Calculated properties

Si-doped monoclinic Hf₀.₅Zr₀.₅O₂ (P21/c) with 6.25% of cation sites substituted, Hf₁₅Zr₁₅Si₂O₆₄ SQS supercell, one configuration, matched to the polar phase's (001) plane at -2% biaxial strain, own lowest-energy orientation | LDA (remark: not checked against measurements; the monoclinic phase is strongly distorted) | shortest edge length of the pseudo-cubic unit cell: 4.880 Å | intermediate axis length of the pseudocubic unit cell: 5.122 Å | longest pseudocubic axis: 5.352 Å
Si-doped monoclinic ZrO₂ (P21/c) with 6.25% of cation sites substituted, fully relaxed, single Zr₃₀Si₂O₆₄ SQS | HSE06 on r2SCAN+rVV10 geometries (remark: not checked against measurements) | calculated band gap (counting any defect levels): 5.39 eV
Si (space group Fd-3m), recoiling Si atom, bonded to 4 Si, 144-atom cell at 0 K, kicked along [0.03 -1 0.37], 43° from pointing at a bonded neighbour, on a line that passes 1.2 Å from the Si atom 4.3 Å ahead, one trajectory after a recoil of 15.7 eV | RPBE on r2SCAN geometries (remark: not checked against measurements) | excess potential energy ΔE_pot over the pristine lattice at the trajectory's highest-energy snapshot: 12.21 eV
CuAu-I ordered InGaAs2 (space group P-4m2), Ni migration by the interstitial mechanism, an ordered alloy, path: the lowest for long-range travel, charge 0 | r2SCAN (remark: a rival form or path lies close; not checked against measurements) | activation volume for migration (positive when the barrier increases with pressure): -0.9 Å³ | rate of change of the diffusion barrier with equibiaxial tensile strain in the (001) plane: 9 meV/% | smallest (signed) strain coefficient of the migration barrier over all orientations, uniaxial tension along tetragonal [100]: -5 meV/% | largest (most positive) strain coefficient of the migration barrier over all orientations, uniaxial tension along tetragonal [100]: 14 meV/%
a-InGaZnO₄ (cooling rate 3 K/ps), O atom (bonded to 3 Ga; 3.92 Å from the defect) at an O vacancy holding two H (charge 0; as two H on metals; the missing O was bonded to 2 In, 1 Ga and 1 Zn; nearest metals Ga at 1.7 Å, Zn at 2.0 Å, In at 2.2 Å, In at 2.6 Å and Zn at 3.3 Å) | LAK on r2SCAN geometries (remark: such values missed their lab check; a learned potential made the glass) | ¹⁷O NMR quadrupolar coupling parameter C_Q: 4.15 MHz
SiMeCl3 adsorbed on bare α-Al2O3(0001), associative (non-dissociative) adsorption at 0.73 nm⁻² | ωB97M-V//r2SCAN+rVV10 (remark: not checked against measurements; at best metastable, as a reacted form is lower in r2SCAN+rVV10) | energy of adsorption, negative when adsorption is favorable: -0.94 eV
GaN/SiO₂ heterostructure formed on the polar surfaces of GaN, Ga atom (bonded to 3 N at 1.89 to 2.00 Å and 1 O at 2.01 Å; 2.2 Å from the defect's centre; 0.4 Å into the GaN from the interface at the N face (000-1) of GaN) at interstitial H (charge +1; 2.5 Å into the GaN from the interface at the N face (000-1) of GaN) in a stack | HSE06 (remark: one small model of the interface) | net charge on Ga from ground-state IAO population analysis: 0.88 e
α-quartz SiO₂(0001) with 9.7 Q2 silanols (OH groups) per nm², etch step (*O)2SiF2 + HF(g) + H2O(g) → (*O)SiF3 + *OH + H2O(g) (HF breaking the Si-O back bond, with H2O as the proton's relay), 1.44 nm² slab cell | rev-vdW-DF2//r2SCAN+rVV10 (remark: r2SCAN+rVV10 missed its lab check on barriers; a higher saddle may lie on the way; a lower path may exist; the saddle covers only a later part of the step) | ΔE‡ relative to the adsorbed state: 1.29 eV | transition state energy with respect to the separated reactants: -0.01 eV
Al3Sc (space group Pm-3m), Rh on Sc's site | RPBE on r2SCAN geometries (remark: not checked against measurements) | dissolution energy of Rh with elemental bulk Rh and Sc as reference states: 0.70 eV
tungsten vacancy on the (111) face of body-centered cubic tungsten, bulk-terminated surface | RPBE (remark: the same calculation in r2SCAN missed its lab check on pure metals' adatoms; this ideal face wouldn't be stable in equilibrium) | barrier height for migration: 1.93 eV | activation energy of diffusion, formation plus migration: 2.64 eV
wurtzite GaN (space group P63mc), Re on Ga's site, net spin 1 μB at charge +1 and 0 μB at charge 0 | r2SCAN (remark: one charge would lose its carrier to a band; from an extrapolated curve; such barriers missed their lab check, and real ones can be far lower) | classical barrier for hole capture at charge state 0 (configuration-coordinate diagram): 2.13 eV
gaseous GeCl(OH)⁻, doublet, anion of: chloro(hydroxo)germanium | ωB97X-D3(BJ) | mode 1 harmonic frequency (6 modes sorted low to high): 149 cm⁻¹ | mode 2 harmonic frequency (6 modes sorted low to high): 191 cm⁻¹ | mode 3 harmonic frequency (6 modes sorted low to high): 267 cm⁻¹ | mode 4 harmonic frequency (6 modes sorted low to high): 576 cm⁻¹ | mode 5 harmonic frequency (6 modes sorted low to high): 849 cm⁻¹ | mode 6 harmonic frequency (6 modes sorted low to high): 3880 cm⁻¹
the reaction CH3C(CH2)CH2* → CH3C(CH)CH2* + H* on Mo(110) | rev-vdW-DF2 | r(C···H) of the scissile bond in the transition structure: 1.74 Å | TS imaginary mode frequency with a frozen slab (absolute value): 844 cm⁻¹ | transition-state net Bader charge of the adsorbate: -1.11 e | zero-point vibrational energy correction to the forward reaction barrier: -0.15 eV
2L SnSe₂ with antiparallel AbC-AcB stacking order, stacking order: bottom → top, anions: uppercase, doping: symmetric dual gate, carrier temperature: 300 K, geometry: fixed | LDA (remark: not checked against measurements) | fraction of carriers in layer 1 from the bottom at an electron density of 0.3×10¹³ cm⁻²: 0.33 | fraction of carriers in layer 2 from the bottom at an electron density of 0.3×10¹³ cm⁻²: 0.67 | fraction of carriers in layer 1 from the bottom at an electron density of 1×10¹³ cm⁻²: 0.34 | fraction of carriers in layer 2 from the bottom at an electron density of 1×10¹³ cm⁻²: 0.66 | fraction of carriers in layer 1 from the bottom at an electron density of 3×10¹³ cm⁻²: 0.36 | fraction of carriers in layer 2 from the bottom at an electron density of 3×10¹³ cm⁻²: 0.64
the gas-phase dissociative electron attachment e⁻ + AsO(OH)2 → As(OH)2 + O⁻ | r2SCAN-D4//ωB97X-D3(BJ) (remark: not checked against measurements) | thermochemical threshold at 0 K: 2.32 eV
amorphous indium-gallium oxide (1:2 In:Ga), O atom (bonded to 2 In and 1 Ga; 2.65 Å from the defect) at an O vacancy holding one H (charge -1; as H on metal; the missing O was bonded to 4 In; nearest metals In at 2.0 Å, In at 2.1 Å, In at 2.2 Å, In at 2.8 Å and Ga at 3.3 Å) | HSE06 on r2SCAN geometries (remark: such values missed their lab check; a learned potential made the glass; metals trap two of the electrons, and in HSE06 such forms are almost never as stable as charge +1) | ¹⁷O NMR quadrupolar coupling parameter C_Q: 5.04 MHz
O adatom on Si-precovered tetragonal MoSi₂(112) (Si termination plus 16.9 Si adatoms/nm²), slab cell with a surface area of 1.24 nm² | rev-vdW-DF2 (remark: the surface itself rearranges; the layer rearranges into a lower form than its reference) | nearest surface Si distance from adsorbate O: 1.69 Å
tetragonal (P42/nmc) phase of ZrO₂ doped with Sr on 3.12% of cation sites, with 1.56% of the O sites vacant for charge compensation, Zr₃₁SrO₆₃ SQS supercell, one configuration, matched to the polar phase's (111) plane at -3% biaxial strain, own lowest-energy orientation | r2SCAN+rVV10 (remark: not checked against measurements; the tetragonal cell is distorted, and is tetragonal only on average) | direction-averaged optical permittivity: 4.89
AlN(0001) with its topmost Al atoms 75% NH₂-capped and 25% NH₃-capped, following MoO₂Cl₂ chemisorption via N-H* + MoO₂Cl₂ → N-MoO₂Cl* + HCl, reaction MoO2Cl* + H2 → MoHO2* + HCl, 1.00 nm² surface unit cell, gas-phase pressure of 10 Pa | transition-state theory on ωB97M-V//r2SCAN+rVV10 (remark: not checked against measurements; the adsorbed by-product has given its proton to another atom; the polar slab has an unscreened field; the precursor's own reaction is doubtful; the reference surface relaxed to a lower form) | log10 of the backward rate constant (s⁻¹) at 250 °C: 8.5
F occupying the oxygen site in a-Ga₂O₃, O site, d(Ga–O) = 1.82, 1.91, 1.95 Å in the defect-free cell, EF = E_CBM, chemical potentials from ½F₂ and ½O₂ | r2SCAN (remark: a learned potential made the glass; not checked against measurements; one site in one model; the ion has left its site, so it's more like an interstitial near a neutral vacancy) | formation energy in charge state -1: 0.67 eV
scission of the Si-N bond of SiF₃-NH₂ (a Si3N4 model cluster) by OH⁻ in aqueous solution, 3 additional explicit water molecules, 1 M etchant, associative mechanism | DLPNO-CCSD(T)/CBS//B3LYP-D4 plus ωB97M-V/SMD solvation (remark: this method missed its lab check) | free energy ΔG of the fourth reaction intermediate referenced to infinitely separated reactants (adduct, 25 °C): -63.9 kJ mol⁻¹ | Gibbs free energy of the fifth transition state (Si–N bond cleavage) relative to the separated reactants at 25 °C: -53.1 kJ mol⁻¹ | relative free energy of the product complex (PC) at 25 °C, with the sum of the isolated reactants set to zero: -104.1 kJ mol⁻¹
single Ir adatom at an A-type step on Ir(111) with Si in every other edge site | transition-state theory on r2SCAN+rVV10 (remark: this method missed its lab check on barriers; the added element's arrangement is assumed) | k_edge per path for hopping along the step foot (T = 25 °C): 2e-10 s⁻¹ | k_edge per path for hopping along the step foot (T = 100 °C): 5.7e-06 s⁻¹ | k_edge per path for hopping along the step foot (T = 250 °C): 0.70 s⁻¹ | k_edge per path for hopping along the step foot (T = 400 °C): 460 s⁻¹
baddeleyite-type HfO₂, S_O defect, charge +2, on the O site with 3 Hf at 2.04 to 2.14 Å, atom: S with 1 O at 1.72 Å and 5 Hf at 2.49 to 3.33 Å, part of the defect | r2SCAN | ground-state Bader charge of S: -0.12 e
bare Cu(100), ordered monolayer of the thiol C12H23F3S (R-SH → RS* + ½ H2, R = 12,12,12-trifluorododecyl), 4.51 molecules per nm², 2 per cell | BEEF-vdW on rev-vdW-DF2 geometries (remark: not checked against measurements) | work function of the surface without the monolayer: 4.73 eV